Q: What does DFT-r2SCAN give for the (10-10) surface of SiO2 (P3121) (α-quartz structure, 17.0 Å slab, a corrugated cut whose sides interlock by 1.15 Å, with O outermost on both sides, reconstructed in a cell of 7.31 × 7.31 Å at 96°) (remark: the slab may have begun to change phase, so it may depend on the thickness; may depend on the slab's thickness; may be a surface state)?
A: The smaller of the 2 distinct ionization energies is 8.43 eV and the highest of the 2 distinct vacuum-referenced ionization energies is 8.53 eV.